DFT results

r2SCAN with a full core hole run on InGaZnO4 in a low-density amorphous state at 4.75 g/cm³, O atom (neighbours Ga at 1.80 Å (which has 4 O), Zn at 1.95 Å (4 O), In at 2.13 Å (5 O)), sample 7, generated by quenching, no defect introduced, smeared by 1 eV, energy axis anchored to the peak position measured for ZnO (remark: such values missed their lab check; a learned potential made the glass) finished: O K-edge absorption threshold (taken at a cross-section of 0.25 Mb) = 531.86 eV, absorption-weighted mean photon energy ⟨E⟩ at the O K edge from 528 to 548 eV = 538.56 eV, O K-edge NEXAFS peak position (1st of 2) = 535.9 eV, E_peak (O K-edge XAS, 2nd of 2 peaks) = 542.0 eV
r2SCAN with half a core hole run on amorphous ternary oxide containing gallium and zinc in a mole ratio of 2 to 1, O atom (neighbours Zn at 1.83 Å (which has 3 O), Zn at 1.87 Å (4 O), Zn at 1.89 Å (4 O)), sample 6, generated by quenching, no defect introduced, smeared by 1 eV, energy axis anchored to the peak position measured for ZnO (remark: such values missed their lab check; a learned potential made the glass) finished: O K-edge absorption threshold (taken at a cross-section of 0.25 Mb) = 531.93 eV, absorption-weighted mean photon energy ⟨E⟩ at the O K edge from 528 to 548 eV = 539.19 eV, O K-edge NEXAFS peak position (1st of 2) = 535.9 eV, E_peak (O K-edge XAS, 2nd of 2 peaks) = 542.0 eV
r2SCAN with half a core hole run on amorphous ternary oxide containing indium and zinc in a mole ratio of 1 to 5, O atom (of a hydroxyl; neighbours Zn at 2.03 Å (which has 4 O), In at 2.24 Å (6 O), In at 2.26 Å (5 O); H at 1.011 Å; 1.01 Å from the defect) at interstitial H (charge +1; as a hydroxyl; nearest metals Zn at 2.3 Å, Zn at 2.4 Å, In at 2.5 Å, In at 2.7 Å and Zn at 2.9 Å), spectrum broadened by 1 eV, photon energies calibrated using the experimental ZnO peak (remark: such values missed their lab check; a learned potential made the glass) finished: O K-edge absorption threshold (taken at a cross-section of 0.25 Mb) = 532.80 eV, absorption-weighted mean photon energy ⟨E⟩ at the O K edge from 528 to 548 eV = 540.08 eV, O K-edge NEXAFS peak position (1st of 2) = 534.5 eV, E_peak (O K-edge XAS, 2nd of 2 peaks) = 540.2 eV
LAK with a full core hole on r2SCAN geometries run on amorphous In-Ga-Zn oxide (In:Ga:Zn = 2:3:1), O atom (neighbours Ga at 1.87 Å (which has 4 O), Zn at 1.89 Å (4 O), In at 2.15 Å (6 O), In at 2.20 Å (6 O); 3.97 Å from the defect) at an O vacancy (charge 0; the missing O was bonded to 1 In and 2 Ga; nearest metals In at 1.3 Å, Ga at 1.8 Å, Ga at 2.4 Å, In at 3.3 Å and Zn at 3.5 Å), 1 eV broadening, energy scale calibrated to ZnO's measured peak (remark: such values missed their lab check; a learned potential made the glass) finished: O K-edge absorption threshold (taken at a cross-section of 0.25 Mb) = 532.77 eV, absorption-weighted mean photon energy ⟨E⟩ at the O K edge from 528 to 548 eV = 538.95 eV, O K-edge NEXAFS peak position (1st of 2) = 536.4 eV, E_peak (O K-edge XAS, 2nd of 2 peaks) = 539.6 eV
r2SCAN with half a core hole run on amorphous InGaZnO_x (In/Ga/Zn molar ratio 4/2/3), O atom (of a hydroxyl; neighbours Ga at 1.89 Å (which has 5 O), Zn at 1.93 Å (4 O); H at 0.995 Å; 0.99 Å from the defect) at interstitial H (charge +1; as a hydroxyl; nearest metals Ga at 2.3 Å, Zn at 2.4 Å, Ga at 2.8 Å, In at 3.1 Å and Zn at 3.2 Å), spectrum broadened by 1 eV, photon energies calibrated using the experimental ZnO peak (remark: such values missed their lab check; a learned potential made the glass) finished: O K-edge absorption threshold (taken at a cross-section of 0.25 Mb) = 534.17 eV, absorption-weighted mean photon energy ⟨E⟩ at the O K edge from 528 to 548 eV = 540.20 eV, O K-edge absorption peak energy (single peak) = 539.8 eV
r2SCAN with a full core hole run on amorphous ternary oxide containing indium and zinc in a mole ratio of 1 to 3, O atom (neighbours Zn at 1.93 Å (which has 4 O), Zn at 1.98 Å (4 O), Zn at 2.03 Å (4 O), In at 2.25 Å (5 O)), sample 7, generated by quenching, no defect introduced, smeared by 1 eV, energy axis anchored to the peak position measured for ZnO (remark: such values missed their lab check; a learned potential made the glass) finished: O K-edge absorption threshold (taken at a cross-section of 0.25 Mb) = 531.98 eV, absorption-weighted mean photon energy ⟨E⟩ at the O K edge from 528 to 548 eV = 538.38 eV, O K-edge NEXAFS peak position (1st of 4) = 534.5 eV, E_peak (O K-edge XAS, 2nd of 4 peaks) = 536.3 eV, O K-edge absorption peak energy (3rd of 4 peaks) = 544.5 eV, O K-edge XAS peak position (4th of 4 peaks) = 547.2 eV
r2SCAN with a full core hole run on amorphous In-Ga-Zn oxide (In:Ga:Zn = 4:1:1), O atom (neighbours Zn at 1.99 Å (which has 4 O), In at 2.14 Å (5 O), In at 2.23 Å (6 O), In at 2.34 Å (6 O)), defect-free, quenched sample 6, 1 eV broadening, energy scale calibrated to ZnO's measured peak (remark: such values missed their lab check; a learned potential made the glass) finished: O K-edge absorption threshold (taken at a cross-section of 0.25 Mb) = 531.47 eV, absorption-weighted mean photon energy ⟨E⟩ at the O K edge from 528 to 548 eV = 538.07 eV, O K-edge NEXAFS peak position (1st of 3) = 533.2 eV, E_peak (O K-edge XAS, 2nd of 3 peaks) = 536.9 eV, O K-edge absorption peak energy (3rd of 3 peaks) = 538.9 eV
r2SCAN with a full core hole run on amorphous InGaZnO_x (In/Ga/Zn molar ratio 1/2/1), O atom (neighbours Ga at 1.84 Å (which has 5 O), Ga at 1.86 Å (5 O), Zn at 2.08 Å (5 O), Zn at 2.09 Å (4 O)), sample 5, generated by quenching, no defect introduced, smeared by 1 eV, energy axis anchored to the peak position measured for ZnO (remark: such values missed their lab check; a learned potential made the glass) finished: O K-edge absorption threshold (taken at a cross-section of 0.25 Mb) = 532.55 eV, absorption-weighted mean photon energy ⟨E⟩ at the O K edge from 528 to 548 eV = 539.32 eV, O K-edge NEXAFS peak position (1st of 2) = 535.2 eV, E_peak (O K-edge XAS, 2nd of 2 peaks) = 539.6 eV